We ran r²SCAN on a Zn dopant on an In site in a sheet of ordered In$_{0.25}$Ga$_{0.75}$Se (1 out of 4) and found that its substitution energy is 0.77 eV.
When As substituting for S (site 3 of 3) in W2S3Se (space group P3m1) (1 in 12) is calculated with PBE+D3(BJ), the substitution energy is 2.05 eV.